DFT results

With PBEsol, we obtain for scandium orthoaluminate (R32) (remark: doubtful) a reciprocal of the direction-averaged inverse hole effective mass of 1.764 m0. Calculations on ScAl2GaO6 (scandium aluminum gallium oxide) (R3) (applied [1-100]–[0001] shear of +2.25%) with PBEsol (remark: doubtful) yield a reciprocal of the direction-averaged inverse hole effective mass of 4.051 m0.